Computed values

With DFT-r2SCAN, we obtain for hexagonal intermetallic Zr6NiIn2 [P-62m, no. 189] a mass density of 7.128 g/cc, a mean nearest-neighbour (NN) spacing of 2.844 angstrom, a unit-cell edge length a of 8.078 angstrom, a c of 3.445 angstrom and a mean distance d_avg of the 9 nearest atoms from the In site of 3.055 angstrom.
With MS-B86bl, we obtain for tetragonal SrMoPO2 [P4/mmm, no. 123] a cell volume per atom of 15.9 Å³ per atom.
Calculations on rhombohedral cadmium chromium vanadium oxide CdCr2VO6 [R3, no. 146] (R3 order with 12% unlike pairs) with r2SCAN+rVV10 yield a maximum site-projected spin moment of 2.584 μB.
Calculations on orthorhombic magnesium indium zirconium nitride MgIn2ZrN4 [Pmm2, no. 25] with DFT-r2SCAN yield a cell volume per atom of 14.1 Å³ per atom.